First-principles data

Task: estimate the r2SCAN with semicore states result for an O atom (bonded to 1 In and 2 Ga at 1.83 to 2.12 Å) in amorphous InGaZnO₄ (a-InGaZnO₄) (defect-free, quenched sample 3) (remark: such values missed their lab check; a learned potential made the glass).
Answer: quadrupole coupling C_Q of ¹⁷O 5.85 MHz